{"compound": "VSnS2Se2", "space_group": "Pm, monoclinic", "method": "LAK", "density of states within about 0.4 eV of the Fermi level [states/eV per atom]": 0.300, "spin polarisation near the Fermi level [%]": 71.56, "largest spin moment on one atom [μB]": 1.302}
{"compound": "In5N2AsSb2", "space_group": "Cm", "system": "(010) surface, 4.0 Å film", "method": "HSE", "theoretical smallest direct gap [eV]": 2.136}
{"compound": "VNi2Ga", "space_group": "P63/mmc", "system": "neutral N interstitial, 32-atom cell, from the pure elements", "method": "HSE", "remark": "doubtful: it includes the strain energy of another functional's geometry", "defect formation energy [eV]": -0.6}
{"compound": "InAl2Ga2Sb5", "space_group": "Imm2, orthorhombic", "method": "MGGAC", "onset of strong absorption (10 per μm) [eV]": 2.498, "reflectance at 589 nm [%]": 33.56, "refractive index at 589 nm": 3.747, "extinction coefficient at 589 nm": 0.152, "refractive index at 193 nm": 0.977, "extinction coefficient at 193 nm": 2.391}
{"compound": "HfTiV2O8", "system": "(100)-cut slab, about 10 Å thick (on the ordered crystal's own axes), with Se for the outermost O", "method": "GGA-PBEsol", "work function [eV]": 5.7}
{"compound": "Cs2PdTe2", "space_group": "Pbam, orthorhombic", "method": "AM05", "energy of formation [eV per atom]": -0.8}
{"compound": "Ca3ZnAl3Ge2", "space_group": "P-62m, hexagonal", "system": "(10-10) slab, 12.1 Å film", "method": "r²SCAN", "density of states within about 0.2 eV of the Fermi level [states/eV per atom]": 0.236}
{"compound": "HfNb2CN2", "space_group": "I4mm, tetragonal", "system": "(100) slab, 9.4 Å film", "method": "GGA-PBEsol", "surface energy [J/m²]": 3.0}
{"compound": "beta-WB", "system": "P(B), 25% P", "method": "GGA-PBEsol", "density of states within about 0.4 eV of the Fermi level [states/eV per atom]": 0.421}
{"compound": "Pd2B", "space_group": "Pnnm, orthorhombic", "system": "Ni(Pd), 25% Ni", "method": "r²SCAN", "lattice constant a [Å]": 4.639, "lattice constant b [Å]": 4.986, "lattice constant c [Å]": 3.105, "mean distance from the doped site to its 3 nearest neighbours [Å]": 1.972, "change in volume per atom [%]": -5.789}
{"compound": "PdFePt5", "space_group": "Cm, monoclinic", "method": "EAM (force field)", "bulk modulus [GPa]": 271}
{"compound": "BiInS3", "space_group": "Pnma, orthorhombic", "method": "GGA-PBEsol", "remark": "without LO-TO splitting", "top optical phonon [cm⁻¹]": 313}